First-principles data

monoclinic ZrO2 (P21/c), Ta on Zr's site, charge 0, spin 1/2, about C1 symmetry by HSE06 → summed spin population Σρ(O) 0.24 electrons, summed spin population Σρ(Ta) 0.66 electrons, summed spin population Σρ(Zr) 0.10 electrons